low-density a-InGaZnO4 model with ρ = 5.24 g·cm⁻³, Zn atom (with a share of the trapped electrons; neighbours O at 1.90, 1.98 and 2.20 Å; nearest metal Ga at 2.51 Å; 1.75 Å from the defect) at an O vacancy (charge 0; the missing O was bonded to 1 Ga and 3 Zn; nearest metals Ga at 1.6 Å, Zn at 1.7 Å, Zn at 2.5 Å, Zn at 2.6 Å and Zn at 3.7 Å)
functional: r2SCAN
remark: a learned potential made the glass
excess s-electron population in the atomic sphere over that of the same atom in the absence of the defect: 0.04